The point defect Liᵢ in monoclinic HfO₂ (in the most stable geometry along its diffusion pathway) was studied in PBEsol (remark: not checked against measurements), where its relaxation volume of the defect with charge +1, electron chemical potential at the VBM equals 2.2 Å³ and its charge-state +1 relaxation volume, Fermi level pinned to the conduction band edge equals 3.7 Å³.
Cu on Hf's site in HfZrO4 [Pc] (an ordered alloy, in its lowest form at each charge) was studied in r2SCAN (remark: not checked against measurements), where its relaxation volume of the defect with charge -1, electron chemical potential at the VBM equals -1.0 Å³ and its charge-state -1 relaxation volume, Fermi level pinned to the conduction band edge equals -3.1 Å³.